* Ta at the Σ19 (116)[11̄0] symmetric tilt grain boundary in bcc Mo, 0.61 nm² per solute atom: r²SCAN (remark: not checked against measurements) free-surface segregation energy from a substitutional site in bulk Mo (negative if bound) (solute left where the cleavage finds it) 0.21 eV